DFT results

RPBE on r2SCAN+rVV10 geometries run on shorted FeCAP made of (001)-oriented Pca21 Hf0.5Zr0.5O2 and (111)-oriented, titanium-terminated TiN electrodes, 8 cation planes thick, ordered alloy, rock-salt TiN strained to fit the film, abrupt single-domain model, polarization counted from cubic fluorite, with 1 O removed for each outermost cation at its top interface, polarized toward the top interface (remark: not checked against measurements; a band edge is near the Fermi level in r2SCAN+rVV10, so carriers may spill into the film) finished: out-of-plane electric field in the film (negative if it opposes the polarization) = -3.7 MV/cm